At the PBE+D3(BJ) level, a nanosheet of BiSb3STe5 [Cm] (2-layer slab) shows a computed band gap of 0.44 eV.
According to DFT-PBE, Zn2SO [P-4m2] has a computed band gap of 0.55 eV. When ZnO0.5S0.5 (alloy) is measured, the band gap is 2.6 eV (films by pulsed laser deposition and ALD).
According to DFT-PBEsol, a (001) film of AlAs (about 8 Å thick, with B for the outermost Al) has a computed band gap of 0.00 eV.
According to DFT-PBE, the (110) facet of TiWRu2 [P4/mmm] (8.4 Å thick film) has a computed band gap of 0.00 eV.
At the DFT-r2SCAN level, a (10-10) film of YAuSn (about 8 Å thick) shows a computed band gap of 0.00 eV.
According to DFT-HSE06, the (11-20) surface of Al3P2As [P3m1] (5.9 Å film) has a computed band gap of 1.03 eV.
According to HSE06@PBE, ordered Ga0.5Al0.5Sb0.75As0.25 [Fmm2] has a computed band gap of 0.79 eV.
According to DFT-PBE, the (100) surface of MnFe6 [C2/m] (13.3 Å film) has a computed band gap of 0.00 eV.
According to DFT-PBEsol, a (111) film of TiCo3 (about 8 Å thick, with Al for the outermost Co) has a computed band gap of 0.00 eV.
At the PBEsol+D3(BJ) level, ordered Na2Zn0.5Cd0.5S2 [I222] shows a computed band gap of 1.99 eV.
According to SCAN, boron nitride [F-43m] has a computed band gap of 4.97 eV. In the lab, BN (F-43m) shows a band gap of 6.0 eV (cubic (zincblende), indirect).
According to RPBE, Ce3ZrO8 [Pm-3m] has a computed band gap of 1.95 eV.
At the PBE+D3(BJ) level, a film, in (100) orientation, of SrSnP (≈9-Å-thick layer with the outermost Sn substituted by Sb, indices in the ordered crystal's lattice basis) shows a computed band gap of 0.00 eV.
At the DFT-PBE level, the (101) facet of ditantalum silicide [I4/mcm] (9.7 Å thick film) shows a computed band gap of 0.00 eV. Measurements on bulk Ta2Si (I4/mcm) find a band gap of 0 eV (metallic, no gap).
According to HSE06@PBE, the (11-20) facet of ZrSiC2 [R3m] (9.9 Å thick film) has a computed band gap of 1.51 eV.
According to DFT-HSE06, Sc2TaNbO8 [C2] has a computed band gap of 4.89 eV.